Calculated properties

ε1-Cu<sub>3</sub>Ge, (110) top surface, current along [001], single crystal, fully diffuse surfaces, setting with a < b by r2SCAN + a Boltzmann size-effect model (remark: not checked against measurements; its bulk resistivity comes from a calculation that missed its lab check) → thin-film resistivity at 295 K (5 nm thick) 21.0 μΩ cm, thin-film resistivity at 295 K (10 nm thick) 15.2 μΩ cm, thin-film resistivity at 295 K (20 nm thick) 12.1 μΩ cm
L12 ScIr<sub>3</sub> (Pm-3m), (001)-oriented single crystal, current in the (001) plane at 90° to [100], completely diffuse boundary scattering at the surfaces by r2SCAN + a Boltzmann size-effect model (remark: not checked against measurements; its bulk resistivity comes from a calculation that missed its lab check) → thin-film resistivity at 295 K (5 nm thick) 29.1 μΩ cm, thin-film resistivity at 295 K (10 nm thick) 25.1 μΩ cm, thin-film resistivity at 295 K (20 nm thick) 23.1 μΩ cm
Li-Ru-Ga compound LiRuGa<sub>2</sub> (Fm-3m), Fuchs–Sondheimer p = 0, no grain-boundary scattering, averaged over orientations by r2SCAN + a Boltzmann size-effect model (remark: not checked against measurements; its bulk resistivity comes from a calculation that missed its lab check) → thin-film resistivity at 295 K (5 nm thick) 31.7 μΩ cm, thin-film resistivity at 295 K (10 nm thick) 27.3 μΩ cm, thin-film resistivity at 295 K (20 nm thick) 25.1 μΩ cm, thin-film resistivity at 295 K (50 nm thick) 23.9 μΩ cm
molybdenum boride Mo<sub>3</sub>B<sub>2</sub> (P4/mbm), (111)-oriented single crystal, current in the (111) plane at 90° to [10-1], completely diffuse boundary scattering at the surfaces by r2SCAN + a Boltzmann size-effect model (remark: not checked against measurements; its bulk resistivity comes from a calculation that missed its lab check) → thin-film resistivity at 295 K (5 nm thick) 27.6 μΩ cm, thin-film resistivity at 295 K (10 nm thick) 23.7 μΩ cm, thin-film resistivity at 295 K (20 nm thick) 21.8 μΩ cm